DFT results

crystal & symmetry & system & theory & remark & result \\
\hline
PtRhW & #44 & - & OFR2 & - & density of states within about 0.2 eV of the Fermi energy 0.586 states/eV per atom; mean Fermi velocity ⟨v$_F$⟩ 5.768 10⁵ m/s \\
Y$_3$LaS$_6$ & #11 & (010) surface plane, slab thickness = 6.0 Å & SG4 & - & theoretical band gap 2.1 eV \\
discandium carbide & #164 & (11$\bar{2}$0) surface plane, slab thickness = 8.2 Å & SOGGA & doubtful: it includes the strain energy of another functional's geometry & surface energy γ 1.8 J/m² \\
Al$_4$W & #8 & - & AM05 & - & density of states within about 0.4 eV of the Fermi energy 0.334 states/eV per atom \\
Cu$_7$Ag & #123 & (110) surface plane, slab thickness = 9.2 Å & PBEsol & - & density of states within about 0.2 eV of the Fermi energy 0.287 states/eV per atom \\
Hf5Ru4Zn & P4/mmm & - & r2SCAN & - & E$_{form}$ -0.7 eV per atom \\
Ba2LaCu5S6 & C2/m & N substituting for S (3-fold site), 1 in 12 & HSE06 & doubtful: it includes the strain energy of another functional's geometry & ΔE$_{sub}$ 3.8 eV \\
CuLa$_6$Se$_5$ & #12 & neutral missing Se atom (v$_{Se}$) (site 1 of 3), 36-atom supercell & PBEsol & - & density of states within about 0.4 eV of the Fermi energy 0.703 states/eV per atom \\
BaIrGaO6 & P312 & (11-20) surface, 10.4 Å film & PBEsol & - & CBM depth below vacuum 5.6 eV \\
Co$_3$Nb$_2$Ge & #194 & (10$\bar{1}$0) surface plane, slab thickness = 12.6 Å & PBEsol & - & theoretical band gap 0.0 eV \\
Co$_5$Fe & #65 & (010) surface plane, slab thickness = 15.8 Å & PBEsol+DMFT & - & highest long-lived on-site d-electron moment in the paramagnetic (PM) phase 2.092 Bohr magnetons; maximum short-time (τ = 0) d-shell moment 2.520 Bohr magnetons \\
Zn$_6$Se$_5$Te & #8 & neutral missing Se atom (v$_{Se}$) (site 1 of 5), 36-atom supercell & DD-RSH-CAM & - & theoretical largest gap near E$_F$ 2.666 eV; theoretical E$_{gap}$ (HOMO-LUMO) 2.666 eV \\
AgBC$_4$P$_4$ & #215 & - & LDA & - & volume per atom 27 Å3/atom \\
Sn$_2$Ta & #153 & substitutional Pb impurity at the Sn site (Pb$_{Sn}$), 1 out of 18 & r2SCAN & - & unit cell dimension a 5.383 Å; c-axis lattice parameter 7.420 Å; ⟨d$_{NN}$⟩ (dopant site, 10-fold coordination) 3.064 Å; relative change in volume per atom 0.674 % \\
IrLaSiP & #129 & substitutional Cu impurity at the Ir site (Cu$_{Ir}$), 1 out of 8 & HSE06 & - & ΔE$_{sub}$ 2.3 eV \\
Ag$_2$AuS$_2$ & #139 & (101) surface plane, slab thickness = 7.2 Å & SCAN+rVV10 & - & workfunction 5.7 eV \\